Simulation summary

Within rev-vdW-DF2, monolayer GaSe-type AlS on a polar monolayer of CuInP2S6 (√3×√3 on 1×1 cells, rotated by 30°, the polar layer strained to fit, the polar layer's dipole away from GaSe-type AlS, which lies on its side without the Cu) (remark: not checked against measurements) is found to have a valence band offset (GaSe-type AlS's edge minus the polar layer's) of 0.131 eV, a valence band edge of GaSe-type AlS relative to the vacuum below the polar layer of -5.945 eV, a conduction band offset (GaSe-type AlS's edge minus the polar layer's) of 0.701 eV and a conduction band edge of GaSe-type AlS relative to the vacuum below the polar layer of -3.866 eV.

the reaction step from MoOCl3* and SiH3* to MoOCl2* and SiH3Cl* on the Mo(110) facet was studied in r²SCAN+rVV10//rev-vdW-DF2 (remark: this method puts whole depositions too far uphill), where its reaction energy (each species adsorbed separately) equals 0.74 eV.

An O atom (bonded to 1 In and 2 Ga; 3.57 Å from the defect) at interstitial H (charge +1; as a hydroxyl; nearest metals Zn at 2.4 Å, Zn at 2.6 Å, In at 2.7 Å, In at 2.7 Å and In at 2.8 Å) in amorphous oxide with a metal composition of In:Ga:Zn = 2:2:1 was studied in HSE06 on r²SCAN geometries (remark: such values missed their lab check; a learned potential made the glass), where its quadrupole coupling C_Q of ¹⁷O equals 5.71 MHz.

Within ωB97M-V/SMD//B3LYP-D4 with 12 explicit outer waters, the aqueous species In(C6H4O2)(H2O)4⁺ (octahedral, singlet, ligand bound by 2 phenolic O; ligand, in any protonation state: catecholate) is found to have a total intrinsic atomic orbital charge on the outer waters of 0.41 e.

the bond scission of adsorbed Al(CH3)3F that gives Al(CH3)3* and F* on tungsten (110) was studied in harmonic transition-state theory on optB88-vdW//rev-vdW-DF2 (remark: the same calculation in rev-vdW-DF2 missed its lab check on barriers; a pose with a barely broken bond is lower; only an estimate, as no saddle converged), where its log10 of the forward rate constant in s⁻¹ (200 °C) equals 12.3, its log10 of the forward rate constant in s⁻¹ (300 °C) equals 12.4 and its log10 of the forward rate constant in s⁻¹ (400 °C) equals 12.5.

Within ωB97M(2)//PBE0-D3(BJ), the gas-phase reaction Cu(acac)(SMe2) → Cu(acac) + Me2S (acac: acetylacetonato) (remark: this method missed its lab check) is found to have a bond dissociation enthalpy at 298 K of 137.3 kJ/mol.

O vacancy with 2 added H atoms near the amorphous HfO2/amorphous InGa3Zn2O8 interface (1.4 Å into the amorphous InGa3Zn2O8 from interface 1) was studied in DFT-HSE06 (remark: one site in one model; the passivant doesn't stay bonded at the defect), where its net spin moment (charge state +3) equals 1 μB and its largest Hirshfeld spin of one atom, on Ga (charge state +3) equals 0.30 μB.

Within DFT-r2SCAN, Sb_i migration in zinc-blende Si0.5Ge0.5 (space group F-43m) (an ordered alloy, path: the lowest for long-range travel within one plane, charge -1) (remark: a rival form or path lies close; not checked against measurements) is found to have a migration volume (positive if pressure raises the barrier) of 2.2 Å³, a slope of the migration barrier with tensile biaxial strain in the (001) plane (minimum over orientations) of -129 meV/%, a slope of the migration barrier with tensile biaxial strain in the (001) plane (maximum over orientations) of 98 meV/%, a slope of the migration barrier with tensile strain under uniaxial stress along [110] (minimum over orientations) of -98 meV/% and a slope of the migration barrier with tensile strain under uniaxial stress along [110] (maximum over orientations) of 63 meV/%.

Within harmonic transition-state theory on RPBE//rev-vdW-DF2, splitting of Ni(PF3)2* into Ni(PF3)* + PF3* on the mixed nickel/silicon-terminated NiSi(111) surface is found to have a log10 of the forward rate constant in s⁻¹ (200 °C) of 8.3, a log10 of the forward rate constant in s⁻¹ (300 °C) of 9.1, a log10 of the forward rate constant in s⁻¹ (400 °C) of 9.6 and a log10 of the backward rate constant in s⁻¹ (300 °C, per site at unit coverages) of 4.2.

Within optB88-vdW//r²SCAN+rVV10, the reaction [C4H9S]* + Hf(NEtMe)4 → NEtMe* + [C4H9S]Hf(NEtMe)3 (Hf(NEtMe)4 = tetrakis(ethylmethylamido)hafnium) at a full inhibitor layer of butanethiol (bound by BuSH → C4H9S* + ½ H2; 5.7 per nm²) on bare Ru(0001) (1.57 nm² cell) (remark: not checked against measurements; a surface atom is drawn up, over an unknown barrier; an inhibitor lifts off the surface, over an unknown barrier; from a constrained structure, not a true saddle) is found to have a transition-state energy (relative to the separated reactants) of 6.83 eV and an activation barrier (from the adsorbed state) of 7.73 eV.

a free-standing (110) film of 7 cation layers cut from zinc blende (F-43m) AlN (indexed on a 4.4 × 4.4 × 4.4 Å cell, bare) was studied in one-shot HSE06 on r²SCAN+rVV10 orbitals and geometries (remark: not checked against measurements; the k-mesh can miss a band edge), where its electron affinity (from the bulk band edge, mean of both faces) equals 2.58 eV.

Within HSE06-D3//r²SCAN+rVV10, SiH2(NEt2)2 adsorbed on β-Si3N4(0001) with 6.0 F and 6.0 NH per nm² (coverage 0.67 per nm², intact) (remark: not checked against measurements) is found to have an adsorption energy (negative if bound) of -0.81 eV.

Within RPBE//rev-vdW-DF2, adsorbed Al(CH3)Cl2 on Al-terminated θ-CuAl2(001) (remark: the same calculation in rev-vdW-DF2 missed its lab check) is found to have an adsorption energy (negative if bound) of -0.94 eV and a formation energy (against Al(s), CH4(g), HCl(g) and H2(g)) of -2.36 eV.

The initial uptake of MoO2Cl2 after the inhibitor (dimethylamino)trimethylsilane (100 Pa; a layer with a one-molecule gap in each cell wherever it stays) on clean (110) surface of molybdenum in comparison with amorphous HfO2 bearing 6.7 OH per square nanometer (precursor at 10 Pa) was studied in transition-state theory on r²SCAN+rVV10 (no better than guessing on published processes) (remark: this method missed its lab check on sticking probabilities; first steps on ideal surfaces, not a film's selectivity; one patch of a glass that a learned potential made; this approach missed its lab check on selectivity; uptake on Mo(110) may be too high), where its log10 of the uptake rate on Mo(110) over that on HfO2 (250 °C) equals 0.0.

Within transition-state theory on RPBE//r²SCAN+rVV10, the reaction Sb (second layer) + Ge (top layer) → Sb (top layer) + Ge (second layer) (direct exchange between the top two layers; the two bonded atoms swap places directly, with no adatom or vacancy to help) on otherwise bare Si(001)-2×1 surface with a full top layer of Ge atoms (2.36 nm² cell) (remark: not checked against measurements; its electronic state is in doubt) is found to have a log10 of the rate constant of crossing the barrier in s⁻¹ (400 °C) of 7.7, a log10 of the rate constant of crossing the barrier in s⁻¹ (600 °C) of 9.0, a log10 of the rate constant of crossing the barrier in s⁻¹ (800 °C) of 9.9 and a log10 of the rate constant of crossing the barrier in s⁻¹ (1000 °C) of 10.4.

Within harmonic transition-state theory on RPBE//rev-vdW-DF2, the RuCl4* + AlH2* → AlH2Cl* + RuCl3* step on the (100) surface of RuAl with Al termination is found to have a log10 of the forward rate constant in s⁻¹ (200 °C, per site at unit coverages) of 3.4, a log10 of the forward rate constant in s⁻¹ (300 °C, per site at unit coverages) of 5.1 and a log10 of the forward rate constant in s⁻¹ (400 °C, per site at unit coverages) of 6.2.